Computed values

Crystal & Space group & Functional & Remark & Result \\
\hline
AsCdCuO4 & Cmcm, No. 63 & r2SCAN & - & hole self-trapping energy 0.179 eV; self-trapped hole level depth 0.48 eV \\
Cu2Ga2Te3Se & C2 & r2SCAN & no self-trapped carrier was found & hole self-trapping energy 0.00 eV \\
ZnInAsSe & Pmn21 & r2SCAN & no self-trapped carrier was found & hole self-trapping energy 0.00 eV \\
BeCd3S4 & I-42m, No. 121 & r2SCAN & no self-trapped carrier was found & hole self-trapping energy 0.00 eV \\
Cd2MgTe3 & Cc, No. 9 & r2SCAN+rVV10 & no self-trapped carrier was found & hole self-trapping energy 0.00 eV \\
BeCu2GeTe4 & I-4, No. 82 & r2SCAN & no self-trapped carrier was found & hole self-trapping energy 0.00 eV \\
Ba2Li3N4Ta & C2/c, No. 15 & r2SCAN & no self-trapped carrier was found & hole self-trapping energy 0.00 eV \\